Simulation summary

[r²SCAN] TaVN2 (space group P-6m2), (10-11) surface: specific surface energy = 2.91 J/m²
[r²SCAN] MoO3 (space group P63cm): ρ = 3.91 g cm⁻³, formation energy ΔE_cp relative to the most competing phases = 9 meV/atom, E_coh = 5.60 eV/atom; vs experiment: MoO3 (orthorhombic, Pnma): density = 4.69 g/cm³, cohesive energy = 2136 kJ/mol (atomization energy at 0 K)
[r²SCAN] monoclinic Ba2WO2N2 (space group P21/c): K_0 = 66 GPa
[r²SCAN] triclinic GaAl3Te6 (space group P-1): formation enthalpy = -0.52 eV/atom
[r2SCAN+rVV10] monoclinic Ag30Cu4Te3I32 (space group P2): volume = 34.2 Å³/atom
[r2SCAN+U] scheelite-type SrWO4: volume = 14.7 Å³/atom
[r2SCAN+rVV10] Rb2Ba5F12 (space group R-3m), (0001) surface: specific surface energy = 0.16 J/m²
[r2SCAN+rVV10] tetragonal Zr3Se2 (space group I4/mmm): formation enthalpy = -1.23 eV/atom
[r2SCAN+rVV10] trigonal K2Cd3Te4 (space group P-3m1): formation enthalpy = -0.79 eV/atom
[r²SCAN] Ag3TiCl6 (space group P-31c), neutral Ag vacancy, Ag-rich: E_f = -0.18 eV
[r2SCAN+rVV10] tetragonal MgHgSn2P4 (space group I-4): ρ = 4.88 g cm⁻³, formation energy ΔE_cp relative to the most competing phases = 43 meV/atom, E_coh = 3.16 eV/atom
[r²SCAN] tetragonal Ba4Nb12O19 (space group I4/mmm): formation enthalpy = -2.65 eV/atom
[r²SCAN] cubic Sc2RuSn (space group Fm-3m): volume = 19.1 Å³/atom
[the study of a defect (r2SCAN, against HSE06's band edges, with one trapped carrier's self-interaction removed)] Sr2HfZrO6 (space group P21/c), Sr vacancy: defect formation enthalpy at mid-gap E_F under the growth conditions most favourable to the defect = 0.37 eV
[r²SCAN] KZnP (space group P63/mmc): G = 30 GPa, Young's modulus of elasticity = 73 GPa
[r²SCAN] γ-Y2Si2O7 (space group P21/c): ρ = 4.05 g cm⁻³, formation energy ΔE_cp relative to the most competing phases = -22 meV/atom, E_coh = 6.91 eV/atom; vs experiment: density = 4.04 g/cm³ (γ, theoretical (X-ray) density)
[r2SCAN+rVV10] MoAs23Te12Se24 (space group P1): Debye-averaged speed of sound = 1.93 km/s, maximum speed of sound in any direction = 4.30 km/s, minimum sound velocity over all directions = 1.38 km/s, acoustic impedance Z (polycrystal) = 17.0 MRayl, κ_min (Cahill, 300 K) = 0.41 W/mK
[r²SCAN] cubic Hf3GeO8 (space group P-43m): K_0 = 248 GPa
[r²SCAN] triclinic CaYAlTiO6 (space group P-1): K_0 = 203 GPa
[r²SCAN] Mg3Cu2 (space group P4/mbm), (111) surface: electron work function = 3.86 eV
[GGA-PBEsol] hexagonal Sc5Ir3 (space group P63/mcm): K_0 = 112 GPa
[r2SCANh] IrSiS (space group P21/c): volume = 15.8 Å³/atom
[r2SCAN+rVV10] trigonal CdAs2O6 (space group P-31m): K_0 = 158 GPa
[r2SCAN+rVV10] tetragonal NaLiGa2Te4 (space group I-4): G = 9 GPa, Young's modulus of elasticity = 24 GPa
[r2SCAN+rVV10] tetragonal In4TiO4 (space group I-4): volume = 18.7 Å³/atom
[r2SCAN+rVV10] tetragonal CuInSiS4 (space group I-4): ρ = 3.87 g cm⁻³, formation energy ΔE_cp relative to the most competing phases = 11 meV/atom, E_coh = 4.10 eV/atom
[r²SCAN] orthorhombic NaSrCaSiO4F (110) (space group Fmmm): specific surface energy = 0.89 J/m²
[r2SCAN+rVV10] tetragonal TlCdF3 (space group P4/nmm): volume = 16.4 Å³/atom
[r²SCAN] orthorhombic Na2Ba9Sn3O4 (021) (space group Cmmm): adsorption energy of intact NH3 (r²SCAN) = -0.76 eV
[r²SCAN] cubic Nd3Ni6Si2 (space group Im-3m): average formation energy E_f for a vacancy set = 1.33 eV
[r2SCAN0] monoclinic Sr2LaAlO5 (space group C2): theoretical E_gap = 6.40 eV
[r²SCAN] tetragonal BeGeAs2 (space group P41212): ρ = 4.61 g cm⁻³, formation energy ΔE_cp relative to the most competing phases = 97 meV/atom, E_coh = 3.50 eV/atom